First-principles data

[optB88-vdW//rev-vdW-DF2] SiHCl₂(ads) → SiCl₂(ads) + H(ads) on Si-terminated C54-phase TiSi₂(111) (remark: the same calculation in rev-vdW-DF2 missed its lab check): activation energy from the adsorbed reactant = 0.36 eV